DFT results

Q: What does DFT-r2SCAN give for Fe2PtAlC (P4/mmm) (remark: doubtful)?
A: The elastic modulus C44 is 38.83 GPa, the m_L (most magnetic element) is 0.017 μB, the Hill-averaged Poisson ratio is 0.380, the longitudinal sound velocity v_l (polycrystalline) is 5.145 km s⁻¹, the polycrystalline transverse sound velocity is 2.265 km s⁻¹ and the elastic Debye temperature θ_D is 331.2 K.